Calculated properties

Formula  Space group  System  Method  Result
In3Al2P2Sb3  #160  +3% uniaxial strain along [1-100], other dimensions held  r2SCAN  mean nearest-neighbor separation 2.623 Å; shortest In–X distance (X in the first shell) 2.574 Å; distance from In to its farthest first-shell neighbor 2.824 Å
RbLiHgF6  #149  on the lattice of KLiHgF6  r2SCAN  mean nearest-neighbor separation 2.074 Å; mean Rb-site bond distance (CN = 6) 2.699 Å
FrCsPb2F6  #225  -2.4% biaxial strain in the (111) plane, other dimensions held  HSE06  mean nearest-neighbor separation 2.593 Å; shortest Pb–X distance (X in the first shell) 2.400 Å; distance from Pb to its farthest first-shell neighbor 2.400 Å
Sr2ZrO3F2  #129  on the lattice of Sr2TiO3F2  r2SCAN  mean nearest-neighbor separation 2.168 Å; mean Zr-site bond distance (CN = 5) 1.990 Å
Si-III  -  +1.8% shear strain between [001] and [110]  r2SCAN  mean nearest-neighbor separation 2.317 Å; shortest Si–X distance (X in the first shell) 2.315 Å; distance from Si to its farthest first-shell neighbor 2.400 Å
YLuV2O8  #82  on the lattice of LuInV2O8  PBEsol  mean nearest-neighbor separation 1.811 Å; mean Y-site bond distance (CN = 8) 2.313 Å
chalcopyrite AgAlS2  #122  +2.4% biaxial strain in the (001) plane, other dimensions held  r2SCAN  mean nearest-neighbor separation 2.367 Å; shortest Ag–X distance (X in the first shell) 2.624 Å; distance from Ag to its farthest first-shell neighbor 2.624 Å
GaAlN2  #166  +4.5% shear strain between [0001] and [1-100]  r2SCAN  mean nearest-neighbor separation 2.015 Å; shortest Ga–X distance (X in the first shell) 2.039 Å; distance from Ga to its farthest first-shell neighbor 2.127 Å
Pt2S2SeTe  #6  +2.25% shear strain between [010] and [100]  r2SCAN+D3(BJ)  mean nearest-neighbor separation 2.478 Å; shortest S–X distance (X in the first shell) 2.435 Å; distance from S to its farthest first-shell neighbor 2.480 Å
CoGe2  #64  +5.4% shear strain between [001] and [100]  r2SCAN  mean nearest-neighbor separation 2.414 Å; shortest Ge–X distance (X in the first shell) 2.405 Å; distance from Ge to its farthest first-shell neighbor 2.987 Å
Ga4BAs5  #119  +2% uniaxial strain along [100], other dimensions held  HSE06  mean nearest-neighbor separation 2.378 Å; shortest B–X distance (X in the first shell) 2.233 Å; distance from B to its farthest first-shell neighbor 2.265 Å
Cd2Ag3  #71  -4.5% uniaxial strain along [001], other dimensions held  r2SCAN  mean nearest-neighbor separation 2.832 Å; shortest Cd–X distance (X in the first shell) 2.826 Å; distance from Cd to its farthest first-shell neighbor 2.984 Å
Pt3Pb  #221  on the lattice of Pt3Al  r2SCAN  mean nearest-neighbor separation 2.750 Å; mean Pb-site bond distance (CN = 12) 2.750 Å
Hf4N  #221  -2.25% uniaxial strain along [001], other dimensions held  r2SCAN  mean nearest-neighbor separation 2.408 Å; shortest N–X distance (X in the first shell) 2.199 Å; distance from N to its farthest first-shell neighbor 2.249 Å
TiAgAl3  #156  on the lattice of TiCuAl3  r2SCAN  mean nearest-neighbor separation 2.556 Å; mean Ag-site bond distance (CN = 11) 2.700 Å
Cd2Zn2SeTe3  Cm  on the lattice of Mg2Zn2SeTe3  r2SCAN  mean nearest-neighbor separation 2.596 Å; mean Cd-site bond distance (CN = 4) 2.757 Å
GaAsSiO  #129  on the lattice of CrAsSiO  r2SCAN  mean nearest-neighbor separation 2.264 Å; mean Ga-site bond distance (CN = 4) 2.100 Å
Si5C  #187  -3% uniaxial strain along [1-100], other dimensions held  r2SCAN  mean nearest-neighbor separation 2.107 Å; shortest C–X distance (X in the first shell) 1.917 Å; distance from C to its farthest first-shell neighbor 2.122 Å
NaAlS2  #15  on the lattice of InAlS2  r2SCAN  mean nearest-neighbor separation 2.389 Å; mean Na-site bond distance (CN = 6) 3.096 Å
Ti2SSeTe2  #6  on the lattice of Hf2SSeTe2  r2SCAN+D3(BJ)  mean nearest-neighbor separation 2.594 Å; mean Ti-site bond distance (CN = 6) 2.677 Å
Hf2PtSe6  R-3  on the lattice of Hf2ZrSe6  r2SCAN+D3(BJ)  mean nearest-neighbor separation 2.587 Å; mean Pt-site bond distance (CN = 6) 2.560 Å
Hg2Zn3S2Te3  #160  +4.5% shear strain between [1-100] and [11-20]  r2SCAN  mean nearest-neighbor separation 2.515 Å; shortest S–X distance (X in the first shell) 2.312 Å; distance from S to its farthest first-shell neighbor 2.608 Å
Rb4Na2AsP  #187  on the lattice of K4Na2AsP  r2SCAN  mean nearest-neighbor separation 3.235 Å; mean Rb-site bond distance (CN = 11) 3.495 Å
BaPdInZn2  #107  on the lattice of BaPdInSn2  r2SCAN  mean nearest-neighbor separation 2.925 Å; mean Zn-site bond distance (CN = 2) 2.697 Å